| crystal | system | theory | remark | adsorption energy (negative if bound) [eV] |
|---|---|---|---|---|
| HfCl4 adsorbed on α-cristobalite SiO2(101) with 4.9 Si-H per nm² | coverage 0.61 per nm², intact | RPBE-D3//r2SCAN+rVV10 | not checked against measurements | -0.42 |